Compound  System  Theory  Remark  Result
*BHN(C(CH₃)(NCH₃))(CH₃) → *Me-amd + *BH over Ru(0001)  Me-amd: N,N'-dimethylacetamidinate  harmonic transition-state theory on optB88-vdW//rev-vdW-DF2  the same calculation in rev-vdW-DF2 missed its lab check on barriers  200 °C forward rate constant, log10(k/s⁻¹) 3.7; 300 °C forward rate constant, log10(k/s⁻¹) 5.6; 400 °C forward rate constant, log10(k/s⁻¹) 7.0; common logarithm of the rate constant of the back reaction in s⁻¹ per site, at 300 °C and unit coverages 8.6
reaction MoCp(CO)2(NO)* → MoCp(CO)2* + NO* on Mo(321)  -  harmonic transition-state theory on RPBE//rev-vdW-DF2  it probably has a faster way to split; only an estimate, as no saddle converged  200 °C forward rate constant, log10(k/s⁻¹) 9.0; 300 °C forward rate constant, log10(k/s⁻¹) 9.9; 400 °C forward rate constant, log10(k/s⁻¹) 10.5; common logarithm of the rate constant of the back reaction in s⁻¹ per site, at 300 °C and unit coverages 5.4; base-10 logarithm of the reactive sticking coefficient at 300 °C 0.0